First-principles data

Q: What does harmonic transition-state theory on rev-vdW-DF2 give for the loss of one H atom from adsorbed N2H4 to the Mo(110) surface, leaving NH2NH* and H*, at a chlorine precoverage of 8.9 atoms per nm² (simulation cell of 1.12 nm² in the surface plane) (remark: this method missed its lab check on clean surfaces' barriers; the barrier may be too high, as the path starts above the reactants' lowest state; the layer rearranges into a higher form than its reference, and a lower one may exist)?
A: The log10 of the probability of reaction per impinging gas molecule at 300 °C, provided the layer does not block it is -9.0.